Calculated properties

| formula | method | remark | 0 K thermochemical threshold energy [eV] |
|---|---|---|---|
| gas-phase ion-pair formation e⁻ + SnCl4(NHMe2) → SnCl4⁻ + HNMe2⁺ + e⁻ | PBE0-D3(BJ)//ωB97X-D3(BJ) | not checked against measurements | 6.38 |